Simulation summary

r²SCAN gives PdIr₄La₆ (No. 121) a zz component of the Pd electric-field-gradient tensor in its principal axis system of -16.4 ×10²¹ V/m², a Pd-site field-gradient asymmetry parameter of 0.00, a Pd quadrupolar coupling magnitude of 261 MHz and a highest ν_NQR(Pd) of 78.4 MHz. r2SCAN+rVV10 predicts that Te (No. 58) has an optical reflectivity R at 450 nm of 68 %, an optical reflectivity R at 550 nm of 66 %, an optical reflectivity R at 633 nm of 64 % and an optical reflectivity R at 650 nm of 65 %. r2SCAN+U+rVV10 gives NiTlRbBr₄ (No. 11) a computed E_g of 2.24 eV. r2SCAN+rVV10 gives Sc₂PbSe₄ (No. 62) an energy above hull (E_hull) of 5 meV atom⁻¹, an energy of cohesion of 4.79 eV per atom, a density of 5.97 g/cm³ and a formation enthalpy with spin-orbit coupling of -1.561 eV per atom. In experiments on Sc2PbSe4 (orthorhombic), the density is 5.9808 g/cm³ (calculated from X-ray cell). r2SCAN+U predicts that Mn₅Co₂Sr₉O₂₁ (No. 15) has an energy above hull (E_hull) of 2 meV atom⁻¹ and a density of 5.27 g/cm³. r²SCAN predicts that Ga₄Pt₂Zr₃ (No. 12) has a Zr-4d N(E_F) per eV per Zr atom of 0.71, a Pt-5d N(E_F) per eV per Pt atom of 0.23, a Ga-4s N(E_F) per eV per Ga atom of 0.015 and a Ga-4p N(E_F) per eV per Ga atom of 0.11. r²SCAN predicts that ZnLaGeF (No. 129) has a plasma energy ħω_p of 1.66 eV, a v_F,rms of 5.09 ×10⁵ m/s, a figure of merit ρ_0λ of 98.2 ×10⁻¹⁶ Ω m², a ħω_p,min of 0.48 eV, a largest principal value of ω_p of 2.00 eV and an electrical resistivity times electron mean free path (ρ·λ) for transport along the best axis of 67.6 ×10⁻¹⁶ Ω m². r2SCAN shifted to the HSE06 gap gives AgCrHfS4 (P2/m) a computed optical absorption onset relative to E_g of 0.10 eV, a direct absorption onset at α = 10 μm⁻¹ of 2.27 eV, a direct optical absorption coefficient α at λ = 589 nm of 6.0 per μm and a maximum theoretical PV efficiency for a 0.5-micrometer-thick absorber (direct absorption only) of 26.0 %. r2SCAN+rVV10 predicts that C₆H₁₀O₂S (No. 62) has a computed minimum direct band gap of 4.83 eV. r2SCAN+U gives Ba2NdMoO6 (P-1) a Mo quadrupolar coupling magnitude of 3.53 MHz and a highest ν_NQR(Mo) of 1.06 MHz. r2SCAN + SOC predicts that Mn₂YSi (No. 160) has a magnetocrystalline anisotropy constant of 1.38 MJ/m³ and an anisotropy energy E_ani of 0.32 meV per magnetic atom. r2SCAN+rVV10 predicts that CuC₆O₆S₂F₄·6H₂O (No. 2) has an incompressibility of 18 GPa. r²SCAN predicts that Al₂AuMg₃Y₃ (No. 189) has a zz component of the Y electric-field-gradient tensor in its principal axis system of -4.41 ×10²¹ V/m², an Y-site field-gradient asymmetry parameter of 0.59, a zz component of the Mg electric-field-gradient tensor in its principal axis system of 0.16 ×10²¹ V/m², a Mg-site field-gradient asymmetry parameter of 0.24, a Mg quadrupolar coupling magnitude of 0.771 MHz and a highest ν_NQR(Mg) of 0.229 MHz. r²SCAN predicts that Cu₂BaSb₂ (No. 12) has a DOS at the Fermi level of 0.25 per eV per atom. r²SCAN predicts that Sn₂IrZr₆ (No. 189) has a volume per atom of 22.0 Å³/atom. r²SCAN gives Ti8C4N (R-3m) a CIE L* of 72, a CIELAB a* (+ red, − green) of 3, a b* of 3 and a C* of 4.